Computed values

Within DFT-r2SCAN, monoclinic Pb₆S₈Se₃Sn₆Te (space group Cm) (remark: doubtful: it includes the strain energy of another functional's geometry) is found to have an energy of mixing from Pb3Sn3S4Se2 and Pb3Sn3S4Te2 in the P3m1 structure of 3.918 meV/atom.